DFT results

wurtzite gallium mononitride, (Li_{Ga} + Al_{Ga}) complex, charge 0, spin 1, about C1 symmetry, nucleus: Ga with 4 N at 1.93 to 1.95 Å, 1.95 Å from the atom with the most spin, the higher in isotropic coupling's size of 2 such / DD-PBE0 on HSE06 geometries / quadrupole coupling eQVzz/h of ⁶⁹Ga: 12.6 MHz / net spin on the atom (in its Voronoi cell): -0.005 electrons
monoclinic gallium sesquioxide, (Zr_{Ga} + Li_{Ga}) complex, charge 0, spin 1/2, on the Ga site with 4 O at a mean 1.84 Å and the Ga site with 6 O at a mean 2.00 Å, about C1 symmetry, nucleus: Ga with 6 O at 1.92 to 2.07 Å, 2.0 Å from the atom with the most spin / DD-PBE0 on HSE06 geometries (remark: the sign means little, as η is near 1) / quadrupole coupling eQVzz/h of ⁶⁹Ga: 9.09 MHz
MgO (magnesium monoxide) (No. 225), (Va_{Mg} + Ga_{Mg}) complex, charge 0, spin 1/2, about Cs symmetry, nucleus: Ga with 6 O at 1.95 to 2.13 Å, part of the defect, 4.6 Å from the atom with the most spin / DD-PBE0 on HSE06 geometries (remark: HSE06, which gave the structure, may spread the hole too far) / quadrupole coupling eQVzz/h of ⁶⁹Ga: -8.72 MHz / net spin on the atom (in its Voronoi cell): 0.000 electrons